Computed values

Crystal	System	Functional	dNN(Pd–O) at q = -1 [Å]	Displacement of Pd from the lattice site in charge state -1 [Å]	dNN(Pd–O) at q = -2 [Å]	Displacement of Pd from the lattice site in charge state -2 [Å]	dNN(Pd–O) at q = -3 [Å]	Displacement of Pd from the lattice site in charge state -3 [Å]
ferroelectric lithium metaniobate	palladium substitutional on niobium	DFT-r2SCAN	1.98	0.16	2.01	0.15	2.13	0.13